First-principles data

We ran HSE06+rVV10 on r²SCAN+rVV10 geometries on one Li atom on free-standing monolayer 1H-WS2 with one S vacancy in the upper face (where it lands from above, in a periodic sheet of 80 atoms) and found that its highest filled level relative to the vacuum (on the atom's side) is -5.00 eV and its lowest empty level relative to the vacuum (on the atom's side) is -3.93 eV.
We ran HSE06+rVV10 on r²SCAN+rVV10 geometries on an isolated Al atom on suspended single-layer h-BN containing a V_B, strained 4% biaxially in tension (adsorption site, 71-atom periodic sheet) and found that its highest filled level relative to the vacuum (on the atom's side) is -6.66 eV and its lowest empty level relative to the vacuum (on the atom's side) is -1.17 eV.
We ran HSE06+rVV10 on r²SCAN+rVV10 geometries on single gallium adatom on an unsupported perfect monolayer of h-BN (adsorption site, 72-atom periodic sheet) and found that its highest filled level relative to the vacuum (on the atom's side) is -3.23 eV and its lowest empty level relative to the vacuum (on the atom's side) is -2.16 eV.
When single Cu atom on suspended 1H-MoS2 monolayer with a nearest opposite-face pair of S vacancies at 2% biaxial tension (adsorption site, 79-atom periodic sheet) is calculated with r²SCAN+rVV10, the highest filled level relative to the vacuum (on the atom's side) is -5.32 eV and the lowest empty level relative to the vacuum (on the atom's side) is -4.83 eV.
When one Ru atom on free-standing monolayer 1H-WSe2 with two Se vacancies, one in each face and as close as they can be (where it lands, in a periodic sheet of 79 atoms) is calculated with HSE06+rVV10 on r²SCAN+rVV10 geometries, the highest filled level relative to the vacuum (on the atom's side) is -5.26 eV and the lowest empty level relative to the vacuum (on the atom's side) is -3.74 eV.
We ran HSE06+rVV10 on r²SCAN+rVV10 geometries on one Pt atom on suspended single-layer 1H-MoSe2 with one O substituting for Se on the upper side (adsorption from the upper side, 81 sheet atoms per supercell) and found that its highest filled level relative to the vacuum (on the atom's side) is -5.66 eV and its lowest empty level relative to the vacuum (on the atom's side) is -3.85 eV.
When single Fe atom on freestanding 1H-MoS2 monolayer with two adjacent S column vacancies (four S atoms missing) (adsorption site, 77-atom periodic sheet) is calculated with HSE06+rVV10 on r²SCAN+rVV10 geometries, the highest filled level relative to the vacuum (on the atom's side) is -5.86 eV and the lowest empty level relative to the vacuum (on the atom's side) is -4.85 eV.
We ran r²SCAN+rVV10 on single Nb atom on free-standing ML 1H-WS2 with one empty S column (adsorption site, 79-atom periodic sheet) and found that its highest filled level relative to the vacuum (on the atom's side) is -4.71 eV and its lowest empty level relative to the vacuum (on the atom's side) is -4.10 eV.